Simulation summary

crystal	symmetry	system	method	total magnetic moment per atom [μB per atom]
SrFe2P4O14	P-1	spins ferromagnetic	SCAN	0.5